We ran rev-vdW-DF2 on tetragonal V2Al in #139 and found that its electronic density of states near the Fermi level (within about 0.4 eV) is 1.028 states/eV per atom.
When orthorhombic TiMoCo6 in #25 is calculated with DFT-r2SCAN (remark: doubtful), the electronic density of states near the Fermi level (within about 0.4 eV) is 0.841 states/eV per atom, the spin polarization P close to the Fermi level is -41.73 % and the largest local spin magnetic moment μ_spin is 1.545 Bohr magnetons.
When monoclinic Ru2AgCu3 in #6 is calculated with DFT-HSE06, the electronic density of states near the Fermi level (within about 0.4 eV) is 0.612 states/eV per atom.
We ran DFT-r2SCAN on V_Nb[0] in orthorhombic TiNb2Ge6 in #21 (cell size N_atoms = 36) and found that its electronic density of states near the Fermi level (within about 0.4 eV) is 0.345 states/eV per atom.
When tetragonal TiNb2TaC4 in #123 is calculated with vdW-DF3-opt1, the electronic density of states near the Fermi level (within about 0.4 eV) is 0.332 states/eV per atom.
When Br substituting for Se (next to 3 W) in TaWS2Se2 in R3m (1 in 8) is calculated with DFT-r2SCAN (remark: doubtful: the average over energy may be far from the value at the Fermi level itself, and can even change the other way), the electronic density of states near the Fermi level (within about 0.4 eV) is 0.363 states/eV per atom.
When monoclinic WPt4Cu3 in #12 is calculated with DFT-HSE06, the electronic density of states near the Fermi level (within about 0.4 eV) is 0.339 states/eV per atom.
We ran r2SCAN+SOC on Sb_P (next to 2 Hf and 4 Zr) in cubic HfZr3P4 in #221 (1/16 substitution) and found that its electronic density of states near the Fermi level (within about 0.4 eV) is 0.437 states/eV per atom.